{"compound": "FeCo2NiPd", "space_group": "P-1", "system": "P-1 order with 60% unlike pairs", "method": "PBEsol", "magnetic moment [μB/atom]": 1.39}
{"compound": "FePtNi3", "space_group": "Imm2", "system": "with the lattice vectors of FeCoNi3", "method": "HSE06", "density of states within about 0.2 eV of the Fermi level [states/eV per atom]": 0.396, "spin polarisation near the Fermi level [%]": -44.49, "largest spin moment on one atom [μB]": 3.259}
{"compound": "Be2Zn2STe3", "space_group": "Pmm2", "system": "under 2 GPa pressure", "method": "mBJ", "onset of strong absorption (10 per μm) [eV]": 3.665, "reflectance at 589 nm [%]": 21.32, "refractive index at 589 nm": 2.716, "extinction coefficient at 589 nm": 0.000, "refractive index at 193 nm": 2.174, "extinction coefficient at 193 nm": 2.346}
{"compound": "B3P2As", "space_group": "Pmm2", "system": "under 16 GPa pressure", "method": "GW (G0W0 from PBE)", "calculated smallest direct gap [eV]": 1.677}
{"compound": "In3Ga3PSb5", "space_group": "Pm", "method": "PET-MAD-S 1.6 (machine-learned potential)", "elastic Debye temperature [K]": 229.8}
{"compound": "V6PdSn", "space_group": "P3", "method": "PET-OMAD-S (machine-learned potential)", "bulk modulus [GPa]": 181}
{"compound": "PuZn2", "space_group": "P6/mmm", "method": "PBEsol", "remark": "without LO-TO splitting", "highest zone-center phonon [cm-1]": 182}
{"compound": "MgIn2SnN4", "space_group": "I-42m", "system": "with the lattice vectors of MgIn2GeN4", "method": "PET-OMat-S (machine-learned potential)", "elastic constant C44 [GPa]": 88.12, "Poisson's ratio (Hill average)": 0.351, "longitudinal speed of sound in a polycrystal [km/s]": 6.190, "transverse speed of sound in a polycrystal [km/s]": 2.965, "elastic Debye temperature [K]": 411.7}